Formula; Symmetry; System; Theory; Result
ditantalum silicide (Ta₂Si); I4/mcm, no. 140; substitutional platinum on the tantalum site, 1/16 substitution; r2SCAN; ΔE_sub 0.51 eV
(100) tetragonal yttrium oxychloride surface; -; film thickness 5.8 Å; MACE-MPA-0 (machine-learned potential); surface energy 0.77 J/m2